Computed values

When MnRu₅Al₆ in #65 is calculated with r2SCAN, the total magnetic moment per atom is 0.00 Bohr magnetons per atom.

We ran r2SCAN on La₂CoPt₃Si₄ in #115 and found that its total magnetic moment per atom is 0.00 Bohr magnetons per atom.

We ran r2SCAN on RbCdPdF₆ in #74 and found that its total magnetic moment per atom is 0.00 Bohr magnetons per atom.

When Mg₅NpN₅ in #12 is calculated with r2SCAN, the total magnetic moment per atom is 0.00 Bohr magnetons per atom.

We ran r²SCAN+U on LiCe₃(PO₄)₄ in #1 and found that its total magnetic moment per atom is 0.04 Bohr magnetons per atom.

When CsCaNpBr6 in P-31c is calculated with r²SCAN+rVV10, the total magnetic moment per atom is 0.44 Bohr magnetons per atom.

We ran r2SCAN on Na₃Bi₂PuS₆ in #12 and found that its total magnetic moment per atom is 0.00 Bohr magnetons per atom.

When PbY₂IrO₈ in #65 is calculated with r2SCAN, the total magnetic moment per atom is 0.08 Bohr magnetons per atom.

We ran r²SCAN+U on SrNiF₄ in #36 and found that its total magnetic moment per atom is 0.00 Bohr magnetons per atom.

We ran r2SCAN on YCo₂Ga in #166 and found that its total magnetic moment per atom is 0.80 Bohr magnetons per atom.

When Ba2Cu2IrO6 in C2/m is calculated with r²SCAN+U, the total magnetic moment per atom is 0.00 Bohr magnetons per atom.

We ran r²SCAN+U on elpasolite Rb₂NaFeF₆ and found that its total magnetic moment per atom is 0.00 Bohr magnetons per atom.

When ordered FeRh₂Ga₀.₅Al₀.₅ in #123 is calculated with r2SCAN, the total magnetic moment per atom is 1.11 Bohr magnetons per atom.

We ran r2SCAN on HfCrSb₄ in #8 and found that its total magnetic moment per atom is 0.00 Bohr magnetons per atom.

When Nb3WSe8 in Cm is calculated with r²SCAN+rVV10, the total magnetic moment per atom is 0.00 Bohr magnetons per atom.

When LiAg₃Ir₂O₆ in #12 is calculated with r2SCAN, the total magnetic moment per atom is 0.17 Bohr magnetons per atom.

When SrPuIrO₆ in #163 is calculated with r²SCAN+U, the total magnetic moment per atom is 0.00 Bohr magnetons per atom.

When Cs₃Ac₂NpTe₆ in #12 is calculated with r²SCAN+rVV10, the total magnetic moment per atom is 0.33 Bohr magnetons per atom.

When Ra₂AmTaO₆ in #87 is calculated with r2SCAN, the total magnetic moment per atom is 0.60 Bohr magnetons per atom.

When Li₃PaNp₂Te₆ in #12 is calculated with r²SCAN+rVV10, the total magnetic moment per atom is 0.83 Bohr magnetons per atom.

When Mn₂RuGe in #216 is calculated with r2SCAN, the total magnetic moment per atom is 0.00 Bohr magnetons per atom.

We ran r2SCAN on K₂Li₂PuS₄ in #12 and found that its total magnetic moment per atom is 0.00 Bohr magnetons per atom.

When Sr₂Rh₄Bi₃Sb in #115 is calculated with r2SCAN, the total magnetic moment per atom is 0.00 Bohr magnetons per atom.

We ran r²SCAN+U on manganese iron cyclotetraphosphate in #15 and found that its total magnetic moment per atom is 0.00 Bohr magnetons per atom.

We ran r²SCAN+rVV10 on Eu₄P₂I₃ in #164 and found that its total magnetic moment per atom is 3.00 Bohr magnetons per atom.

We ran r2SCAN on Ti₂CrNiIr₂Ga₂ in #115 and found that its total magnetic moment per atom is 0.14 Bohr magnetons per atom.

We ran r2SCAN on ScZrGa in #194 and found that its total magnetic moment per atom is 0.00 Bohr magnetons per atom.

When UBr2Cl2 in C2/m is calculated with r²SCAN+rVV10, the total magnetic moment per atom is 0.00 Bohr magnetons per atom.

When Pa₂NpO₇ in #166 is calculated with r2SCAN, the total magnetic moment per atom is 0.30 Bohr magnetons per atom.

We ran r2SCAN on perovskite potassium copper trifluoride in #140 and found that its total magnetic moment per atom is 0.00 Bohr magnetons per atom.

When KBiCuCl₆ in #5 is calculated with r²SCAN+rVV10, the total magnetic moment per atom is 0.11 Bohr magnetons per atom.

When Sr₂AlV₁₁O₂₂ in #38 is calculated with r²SCAN+U, the total magnetic moment per atom is 0.00 Bohr magnetons per atom.